{"formula": "aluminum antimonide", "case": "boron atom occupying an antimony lattice site, charge state -2", "xc": "r2SCAN meta-GGA", "direction-independent on-site spring constant k of boron [eV/Å²]": 12.3}
{"formula": "β-silicon carbide", "case": "boron interstitial defect, charge state +3", "xc": "DFT (PBEsol)", "direction-independent on-site spring constant k of boron [eV/Å²]": 11.6}
{"formula": "aluminum nitride", "case": "boron atom occupying a nitrogen lattice site, charge state -2", "xc": "r2SCAN meta-GGA", "on-site force constant of B along the softest direction [eV/Å²]": 20.3, "on-site force constant of B along the intermediate principal axis [eV/Å²]": 28.1, "largest eigenvalue of the on-site force-constant matrix of B [eV/Å²]": 28.1}
{"formula": "β-Ga2O3", "sg": "C2/m", "case": "B on Ga's site, tetrahedral Ga site, neutral, B relaxed off the site", "xc": "HSE06 hybrid DFT", "on-site force constant of B along the softest direction [eV/Å²]": 13.1, "on-site force constant of B along the intermediate principal axis [eV/Å²]": 41.8, "largest eigenvalue of the on-site force-constant matrix of B [eV/Å²]": 44.5}